First-principles data

| crystal | space group | system | functional | remark | result |
|---|---|---|---|---|---|
| oxygen interstitial (O_i) in low-density amorphous InGaZnO$_{4}$, density 5.24 g/cc | - | averaged across sites | HSE06 + transition-state theory with r²SCAN prefactors | a learned potential made the glass; not checked against measurements; it may sooner change its charge at most sites; a lower hop is often missed | log10 of the lowest-barrier hop rate per second, charge 0, O-O bond passing to another pair of O, at 100 °C -6.4; log10 of the lowest-barrier hop rate per second, charge 0, O-O bond passing to another pair of O, at 250 °C -0.8; log10 of the lowest-barrier hop rate per second, charge 0, O-O bond passing to another pair of O, at 400 °C 2.3 |
| bare wurtzite ZnO(10-10) | - | ordered monolayer of the phosphonic acid C6H2F5O3P (R-PO(OH)2 → RPO3H* + H*, R = pentafluorophenyl, H* on a surface anion), molecular coverage 3.98 nm⁻², 2 per periodic cell | rev-vdW-DF2 | protons moved, so the layer isn't quite the equation's product | avg. no. of bonds to substrate 2.5 per molecule; average O(molecule)–Zn(surface) bond distance 2.11 Å |
| Ge(111) with one H bonded to every outermost Ge atom | - | etch step (*Ge)GeI3 → *GeI + GeI2(g) (GeI2 leaving; once the site has reacted with 2 HI), 1.25 nm² surface cell | HSE06-D3(BJ)//r²SCAN+rVV10 with a ωB97M-V cluster correction | r2SCAN+rVV10 missed its lab check on barriers; the saddle may be that of another motion | barrier height 0.64 eV; reverse activation barrier relative to an intermediate 0.53 eV; E$_{a}$,overall (largest rise from any state to a later one, incl. desorption) 0.84 eV |
| Si-C bond cleavage of the SiF$_{3}$-C$_{2}$H$_{5}$ cluster by the HF$_{2}$⁻ anion in aqueous solution (pristine or plasma-exposed low-k film model) | - | microsolvated by 3 extra waters, 1 mol/L etchant, associative route | PBE0-D3(BJ)/SMD//B3LYP-D4 | this method missed its lab check | Gibbs free energy of the product complex relative to the separated reactants at 25 °C -86.8 kJ mol⁻¹ |
| adsorbate-free Ru(0001) | - | N atom (bonded to 2 C and Mo, and to Ru of the surface) of intact adsorbed Mo(NtBu)2(NMe2)2, adsorbed at a surface density of 0.63 × 10¹⁴ per cm² | RPBE ΔSCF on r²SCAN+rVV10 geometries | its lab check passed, but had no case like this; partly dissociated, with a bond stretched by over 18% | binding energy of the N 1s photoemission line (zero at the Fermi level, calibrated using one measured line) 397.94 eV |
| α-cristobalite SiO2(101) with 4.9 single silanols per nm² | - | reaction O-Ti(C5Me5)(OMe)2* + O3 → O-Ti(OMe)2(C5Me5O3)* (oxidant's insertion; following O-H* + Ti(C5Me5)(OMe)3 → O-Ti(C5Me5)(OMe)2* + MeOH; the grafted Ti is bonded to one O of the surface), 1.63 nm² cell | r²SCAN+rVV10 | - | ΔE$_{ZPE}$ of the intrinsic activation barrier (adsorbed state → TS) -0.04 eV; zero-point vibrational contribution to the energy of the activated complex, relative to the separated reactants 0.01 eV; ZPE shift of the initial-state adsorption energy (before reaction) 0.05 eV; zero-point correction to ΔE$_{rxn}$, from the separated reactants to the product 0.13 eV |
| otherwise H-passivated (110) surface of Si | - | band of the bend of SiH bonded to three Si (2 modes per cell) at the reacting site after the step Ge2H6(g) → Ge2H5* + H* (at two bonded surface atoms (bare Si and bare Si)), cell area 1.3 nm² | r²SCAN+rVV10 | the product may have lower forms | contribution of the assigned motion to the band 76 % |
| β-Si$_{3}$N$_{4}$(10-10) with 4.5 NH$_{2}$/nm² and 4.5 NH/nm² | - | band of the wag of NH2 bonded to Hf and Si (mixed with the symmetric N-C stretch of CH3 bonded to N; one mode per cell) at the reacting site after the step N-H* + Hf(NMe2)4 → N-Hf(NMe2)3* + HNMe2, cell area 1.3 nm² | PBEsol | not checked against measurements; the product may have lower forms | IR intensity per cell with the field normal to the surface 27 km/mol |
| ZrSiO$_{4}$ | I4$_{1}$/amd | aluminum-fluorine pair (Al$_{\mathrm{Si}}$–F$_{\mathrm{O}}$), ground-state configuration in each charge state | DD-r²SCAN | the supercell may bias an open shell's anisotropy; not checked against measurements | biaxial strain coefficient of the formation energy ((001) plane, tensile strain positive) in charge state -1, Fermi energy at the valence-band maximum -131 meV/%; strain derivative of the defect formation energy for uniaxial stress along [100] (tensile strain positive), charge state -1, E$_{F}$ at the VBM, minimum over defect orientations -80 meV/%; upper limit over orientations of the formation energy vs. tensile strain slope, uniaxial stress along [100], charge -1, Fermi energy at the valence band edge -45 meV/% |
| near-interfacial V_O defect with one S atom added, a-SiO$_{2}$ on a-InGaZnO$_{4}$, model #2 | - | 1.3 angstroms inside the InGaZnO$_{4}$ (amorphous) from interface 2 | HSE06 | one site in one model; the glass itself may hold the carrier; the passivant doesn't stay bonded at the defect; includes a wider rearrangement of the stack; an unsure charge correction; its depth differs with its charge; this method missed its lab check | E$_{t}$ − E$_{v}$ (+6/+4), a-InGaZnO$_{4}$ 1.84 eV |
| bare MgO(100) surface | - | ordered monolayer of the thiol C4H10S (R-SH → RS* + H*, R = butyl, H* on a surface anion), molecular coverage 3.79 nm⁻², 1 per periodic cell | rev-vdW-DF2 | this kind of calculation missed its lab check; such changes were mostly too negative; protons moved, so the layer isn't quite the equation's product | ΔΦ (vacuum level shift, no band bending) -1.03 eV |
| ZrB2 | P6/mmm | interstitial Sb | RPBE on r²SCAN geometries | not checked against measurements; may not be converged with the cell's size; it pushes an atom of B off its site | E$_{sol}$(Sb) vs. bulk Sb 12.46 eV |
| adsorbate-free Mo(110) | - | band of the C-C stretch of CH bonded to two C and Mo (mixed with the bend of CH bonded to two C and Mo; bend of CH bonded to two C and two Mo; the 3rd highest in wavenumber of 3 such; one mode per cell) at the reacting site after the step aniline → NHPh* + H* (aniline dissociates at a bond to H), cell area 1.1 nm² | PBEsol | the product may have lower forms | average interatomic distance in the bonds that stretch 1.448 Å |
| (111) surface of aluminum, initially bare, with 3.6 bromine atoms added per square nanometer | - | recoil ejection of AlBr from the surface, kick along the outward normal to the group AlBr as a whole with ligands that it shared with its neighbours, which has 9 Al-Al and 1 Br-Al bonds to the surface and whose Al lies 2.66 Å below the highest atom, 0.83 nm² cell at 0 K | r2SCAN | this method missed its lab check on differences between elements' cohesive energies | energy to remove a neutral AlBr fragment to infinity without any relaxation 2.72 eV |
| amorphous Ga-Zn mixed oxide with a molar Ga-to-Zn ratio of 2:1 | - | O atom (bonded to 2 Ga and 1 Zn; 3.18 Å from the defect) at interstitial H (charge -1; as H on metal; nearest metals Ga at 1.5 Å, Ga at 2.6 Å, Ga at 2.8 Å, Ga at 3.1 Å and Zn at 3.1 Å) | LAK on r²SCAN geometries | such values missed their lab check; a learned potential made the glass; usually not the lowest form at this charge; includes a lasting rearrangement of the glass | oxygen-17 quadrupolar coupling C_Q 4.17 MHz |
| Si vacancy-H complex in the near-interface region of SiO$_{2}$ on polar faces of 4H-SiC | - | 0.7 Å deep in 4H-SiC, interface 1, Si-face (0001) 4H-SiC/SiO$_{2}$ | r2SCAN | one site in one model; the defect moves or rebonds away from this site; includes a wider rearrangement of the stack; a broken-symmetry spin state; not checked against measurements | H trapping energy relative to the H interstitial 7.0 Å into 4H-SiC (positive = bound), E$_{F}$ at the gap center of 4H-SiC 3.15 eV |
| an O vacancy with added H near the interface of amorphous Hf0.5Zr0.5O2 on amorphous SiO2 | - | 0.3 Å into the amorphous Hf0.5Zr0.5O2 from interface 1 | HSE06 | one site in one model; a lower structure may be missing; not checked against measurements | ΔE$_{pass}$ relative to H$_{2}$ molecules, E$_{F}$ at mid-gap of a-Hf$_{0.5}$Zr$_{0.5}$O$_{2}$ (negative = exothermic) -0.33 eV |
| the reaction Rh(hfac)(CO)2* → Rh(CF3C(O)CC(CF3)O)(CO)2* + H* on Rh(111) precovered with 7.6 O per nm² | - | 1.57 nm² cell, hfac: hexafluoroacetylacetonate | rev-vdW-DF2 | this method missed its lab check on clean surfaces' barriers; the layer rearranges into a higher form than its reference, and a lower one may exist; the layer has a lower arrangement that the search missed; the barrier may be too high, as the path starts above the reactants' lowest state; the surface itself rearranges; the search may have missed a lower arrangement of the layer | activation energy from the adsorbed reactant 2.51 eV |
| reaction Ni(iPr-dad)2* → Ni(iPr-dad)* + iPr-dad* on Al/Ni-terminated NiAl(110) precovered with 21.9 Ni per nm² | - | 1.64 nm² cell, iPr-dad: 1,4-diisopropyl-1,4-diazabutadiene | r²SCAN+rVV10//rev-vdW-DF2 | the same calculation in rev-vdW-DF2 missed its lab check on clean surfaces' barriers; the barrier may be far too high, as the path may not begin at the reactant's lowest pose; may include the slab's own magnetism; the program warned about an electronic state; DFT didn't follow the whole path | E$_{a}$,app (from the gas-phase reactant) -2.34 eV |
| polar orthorhombic HfO$_{2}$ | Pca2$_{1}$ | silicon-oxygen pair (Si$_{\mathrm{Hf}}$–O$_{\mathrm{i}}$), charge -1, spin 1/2, about C1 symmetry, nucleus: O with 1 O at 1.98 Å and 3 Hf at 2.03 to 2.19 Å, 1.98 Å from the atom with the most spin | HSE06 | this charge is never the stable one; the electron may be partly the host's own | ¹⁷O A-tensor eigenvalue of smallest magnitude 11.9 MHz; ¹⁷O HFC principal value A$_{ii}$ (second largest in magnitude) 12.5 MHz; ¹⁷O HFC principal value A$_{ii}$ (greatest in magnitude) -219 MHz; core-polarisation term of the isotropic ¹⁷O HFCC 66.2 MHz |
| C on O's site near the interface of amorphous HfO2 on amorphous InGaZnO4 | - | 6.1 Å into the amorphous InGaZnO4 from interface 1 | TASK | one site in one model; shallow levels aren't counted; includes a wider rearrangement of the stack | stable charge state at the VBM of amorphous InGaZnO$_{4}$ 6 e; stable defect charge for the Fermi level at the bottom of the conduction band of amorphous InGaZnO$_{4}$ 4 e |
| hafnon (HfSiO$_{4}$) | - | iron on the hafnium site (Fe$_{\mathrm{Hf}}$), charge -2, spin 2, about D2d symmetry, nucleus: Fe with 8 O at 2.16 to 2.39 Å, part of the defect and with the most spin | HSE06 | - | integrated spin magnetization in the atom's Voronoi volume 3.769 electrons; integrated s spin density inside the atomic PAW sphere 0.013 electrons; atomic p spin population ρ$_{p}$ (PAW sphere) 0.012 electrons; d-orbital spin population in the atom's PAW sphere 3.700 electrons |
| ZnF$_{2}$ (110) | - | ligand transfer F* + BBr3 → Br* + BFBr2, which hands Br to a top Zn atom (originally bonded to 5 F), 1.65 nm² surface cell | rev-vdW-DF2//r²SCAN+rVV10 | not checked against measurements; the product has a lower form | reaction energy from the most strongly bound state found to the separated products 1.16 eV |
| Pt | Fm-3m | Sn on Pt's site next to a vacancy of Pt, in the lowest form on its migration path | RPBE | the same calculation in PBEsol missed its lab check | lowest eigenvalue of the elastic dipole tensor (positive for lattice expansion) -5.1 eV; middle principal value of the elastic dipole tensor P$_{ij}$ (positive = expands the crystal) -3.1 eV; largest principal value of the elastic dipole tensor (positive for lattice expansion) -2.9 eV |